crystal, space group, system, method, remark, E_form [eV atom⁻¹]
AlB2P2As, I-4m2, -, PW91, doubtful: it includes the strain energy of another functional's geometry, -0.2
Na2Ag2TeSe, P4mm, 1 + 1 superlattice, DFT (PBE), -, -0.6